First-principles data

CaSb3 (C2/m), neutral O interstitial, 32-atom cell
functional: LDA
remark: doubtful: the cells may differ in a second way, such as a distortion that only some of them made, so their differences needn't come from the stated change
average DOS within approximately ±0.4 eV of the Fermi level: 0.189 states/eV per atom

Cs1 Cu1 Se3 Zr1 (Cmcm, #63), S_Se (6-fold site), 1 in every 18 substituted
functional: HSE06
theoretical largest gap near EF: 1.078 eV
theoretical gap between the highest occupied and lowest unoccupied levels: 1.078 eV